Formula	System	Method	Remark	Result
normal Ge-Si bond in the near-interface region of the SiO₂/Ge(001) stack	0.2 Å into the amorphous SiO2 from interface 2, at a site bonded to 2 Ge + 1 O + 1 Si, Fermi level at the VBM of Ge	HISS	one site in one model; includes a wider rearrangement of the stack; the defect moves or rebonds away from this site; not converged with the cell's size; not checked against measurements	formation energy from the neutral site as built (charge +2) 0.10 eV
a regular Si atom (as a self-trapping site) near the interface of La-doped HfO2/SiO2 on Si(001)	0.6 Å into the amorphous HfO2 from interface 2, the first interface of SiO2 with HfO2, at a site bonded to 4 O, Fermi level at the VBM of Si	HSE06	one site in one model; not checked against measurements	formation energy from the neutral site as built (charge 0) 0.00 eV
ordinary bond between two Ge atoms close to where nitrided GeO₂ meets the (001) face of germanium	0.1 Å into the amorphous GeO2 from interface 2, at a site bonded to 3 Ge + 1 O, Fermi level at the VBM of Ge	HISS	one site in one model; not converged with the cell's size; not checked against measurements	formation energy from the neutral site as built (charge -1) 2.58 eV